Calculated properties

At the r2SCAN+rVV10 level, MnTa2S5 [Cmcm] shows a magnetization M of 0.0 μB/atom. According to r²SCAN, monoclinic SnZn$_{3}$K$_{2}$P$_{4}$ [Cm] has a mean atoms-in-molecules (AIM) charge on K of 0.78 e, a mean atoms-in-molecules (AIM) charge on Zn of 0.63 e, a mean atoms-in-molecules (AIM) charge on Sn of 0.98 e and a mean atoms-in-molecules (AIM) charge on P of -1.10 e. According to r²SCAN, tetragonal In$_{2}$Rh$_{4}$CrSc [P4/mmm] has an average Bader volume per Sc atom of 9.8 Å³, an average Bader volume per Cr atom of 10.9 Å³, an average Bader volume per Rh atom of 18.8 Å³ and an average Bader volume per In atom of 15.2 Å³. At the r²SCAN level, tetragonal Ga$_{6}$RuSr [P4/mmm] shows a Re(ε) at 633 nm of -8.4 and an imaginary dielectric function ε$_{2}$(633 nm) of 15.